First-principles data

formula & space group & system & theory & substitutional energy [eV] \\
\hline
Cu2HfSn4Zr & P4mm, no. 99 & Sc replacing Zr, 1 of 4 replaced & DFT-HSE06 & 0.0 \\